First-principles data

With PET-OMat-S (machine-learned potential), we obtain for TaMo2 (P4/mmm, no. 123) a minimum optical phonon frequency ω_min at the Γ point (imaginary modes negative) of 77.42 cm^-1.
Calculations on TaMoSi (Cmcm, no. 63) with MACE-MPA-0 (machine-learned potential) yield a minimum optical phonon frequency ω_min at the Γ point (imaginary modes negative) of 74.42 cm^-1.
Calculations on A15 Nb3Sn (Pm-3n) (-1% uniaxial strain along [111]) with MACE-MPA-0 (machine-learned potential) yield a minimum optical phonon frequency ω_min at the Γ point (imaginary modes negative) of 77.82 cm^-1.
Calculations on NaK2F3 (I4/mmm) with DFT-r2SCAN yield a minimum optical phonon frequency ω_min at the Γ point (imaginary modes negative) of -41.94 cm^-1, an average ε∞ of 1.910, a directionally averaged long-wavelength refractive index of 1.382 and an optical birefringence (extraordinary minus ordinary) of -0.004.
With DFT-PBEsol, we obtain for TiIrRhIn (I-4m2) (-1% biaxial strain in the (001) plane) a minimum optical phonon frequency ω_min at the Γ point (imaginary modes negative) of 139.5 cm^-1.
With PET-OMat-S (machine-learned potential), we obtain for Hg4Be3Se2Te5 (R3m, no. 160) a minimum optical phonon frequency ω_min at the Γ point (imaginary modes negative) of 16.92 cm^-1.
Calculations on MoGaN2 (P3m1, no. 156) with PET-MAD-S 1.6 (machine-learned potential) yield a minimum optical phonon frequency ω_min at the Γ point (imaginary modes negative) of 128.6 cm^-1.
With DFT-PBEsol, we obtain for Mo6RuNi (Pm-3) a minimum optical phonon frequency ω_min at the Γ point (imaginary modes negative) of 77.54 cm^-1.